Simulation summary

HSE06 with spin–orbit coupling predicts that electrons in ScGaO3 (C2/c) has a S at carrier concentration 1e+18 cm⁻³ and T = 300 K of -401 μV/K, a S at carrier concentration 1e+19 cm⁻³ and T = 300 K of -211 μV/K and a S at carrier concentration 1e+20 cm⁻³ and T = 300 K of -69 μV/K.

HSE06 with spin–orbit coupling predicts that valence-band holes in Mg$_{2}$ZnTeO$_{6}$ (R3, no. 146) has a S at carrier concentration 1e+18 cm⁻³ and T = 300 K of 759 μV/K, a S at carrier concentration 1e+19 cm⁻³ and T = 300 K of 561 μV/K, a S at carrier concentration 1e+20 cm⁻³ and T = 300 K of 366 μV/K and a S at carrier concentration 1e+21 cm⁻³ and T = 300 K of 189 μV/K.

r²SCAN with spin–orbit coupling gives holes in ZnIn2SeS3 (P2/m) a S at carrier concentration 1e+18 cm⁻³ and T = 300 K of 501 μV/K, a S at carrier concentration 1e+19 cm⁻³ and T = 300 K of 305 μV/K, a S at carrier concentration 1e+20 cm⁻³ and T = 300 K of 133 μV/K and a S at carrier concentration 1e+21 cm⁻³ and T = 300 K of 60 μV/K.

HSE06 with spin–orbit coupling predicts that electrons in RhAsS4 (C2/m) has a S at carrier concentration 1e+18 cm⁻³ and T = 300 K of -473 μV/K, a S at carrier concentration 1e+19 cm⁻³ and T = 300 K of -280 μV/K, a S at carrier concentration 1e+20 cm⁻³ and T = 300 K of -132 μV/K and a S at carrier concentration 1e+21 cm⁻³ and T = 300 K of -92 μV/K.

r²SCAN with spin–orbit coupling predicts that valence-band holes in CuBeGaSe$_{3}$ (Cm, no. 8) (remark: The undoped crystal's own electrons and holes change the coefficient by 10 μV/K or more up to 10¹⁸ per cm³ at 900 K, and the second set's often at heavier doping and lower temperature too. Those values hang on the gap, and on giving electrons and holes the same relaxation time. r2SCAN usually makes a gap too narrow. HSE06 gives these bands a gap of 1.78 eV) has a S at carrier concentration 1e+18 cm⁻³ and T = 300 K of 579 μV/K, a S at carrier concentration 1e+19 cm⁻³ and T = 300 K of 381 μV/K, a S at carrier concentration 1e+20 cm⁻³ and T = 300 K of 184 μV/K and a S at carrier concentration 1e+21 cm⁻³ and T = 300 K of 33 μV/K.

HSE06 with spin–orbit coupling predicts that holes in YAg(CO3)2 (C2/c) (remark: The holes are so heavy that they may hop rather than move in bands, which the calculation assumes) has a S at carrier concentration 1e+18 cm⁻³ and T = 300 K of 798 μV/K, a S at carrier concentration 1e+19 cm⁻³ and T = 300 K of 599 μV/K, a S at carrier concentration 1e+20 cm⁻³ and T = 300 K of 401 μV/K and a S at carrier concentration 1e+21 cm⁻³ and T = 300 K of 204 μV/K.

HSE06 with spin–orbit coupling gives n-type conduction in Sc$_{2}$TeO$_{6}$ (P321, no. 150) a S at carrier concentration 1e+18 cm⁻³ and T = 300 K of -481 μV/K, a S at carrier concentration 1e+19 cm⁻³ and T = 300 K of -286 μV/K, a S at carrier concentration 1e+20 cm⁻³ and T = 300 K of -115 μV/K and a S at carrier concentration 1e+21 cm⁻³ and T = 300 K of -32 μV/K.

HSE06 with spin–orbit coupling gives holes in Rb2TeSe2 (Cmc21) a S at carrier concentration 1e+18 cm⁻³ and T = 300 K of 570 μV/K, a S at carrier concentration 1e+19 cm⁻³ and T = 300 K of 374 μV/K, a S at carrier concentration 1e+20 cm⁻³ and T = 300 K of 193 μV/K and a S at carrier concentration 1e+21 cm⁻³ and T = 300 K of 63 μV/K.